DFT results

| formula | symmetry | theory | remark | result |
|---|---|---|---|---|
| ScVGe | P4/nmm | r²SCAN | the magnetic order is undecided | largest atomic moment 0.24 μB; magnetisation 0.14 T; size of the spin polarisation at Fermi level 36 %; lead of parallel spins over the best other order 2.4 meV per magnetic atom |
| V₃Sn | Cmcm | r²SCAN | - | largest atomic moment 1.34 μB; magnetisation 0.10 T; size of the spin polarisation at Fermi level 24 %; lead of parallel spins over the best other order -41 meV per magnetic atom |
| BaTc₂As₂ | I4/mmm | r²SCAN | the magnetic order is undecided | largest atomic moment 0.78 μB; magnetisation 0.18 T; size of the spin polarisation at Fermi level 6 %; lead of parallel spins over the best other order 1 meV per magnetic atom |
| Sc₃Hf₃OsSb₂ | P-62m | r²SCAN | the magnetic order is undecided | largest atomic moment 0.15 μB; magnetisation 0.09 T; size of the spin polarisation at Fermi level 2 %; lead of parallel spins over the best other order 2 meV per magnetic atom |
| Co₂Pd₂Be₃Al | P4/mmm | r²SCAN | - | largest atomic moment 0.57 μB; magnetisation 0.00 T; size of the spin polarisation at Fermi level 0.0 %; lead of parallel spins over the best other order -9 meV per magnetic atom |
| Y₂CoCH₂ | Immm | r²SCAN | - | largest atomic moment 0.92 μB; magnetisation 0.00 T; size of the spin polarisation at Fermi level 0.0 %; lead of parallel spins over the best other order -37 meV per magnetic atom |
| LiSrCo₄P₄ | P4/mmm | r²SCAN | the magnetic order is undecided | largest atomic moment 0.33 μB; magnetisation 0.10 T; size of the spin polarisation at Fermi level 29 %; lead of parallel spins over the best other order 0.0 meV per magnetic atom |
| LiCo₂O₄ | Imma | r2SCAN+U | - | largest atomic moment 1.07 μB; magnetisation 0.00 T; lead of parallel spins over the best other order -18 meV per magnetic atom |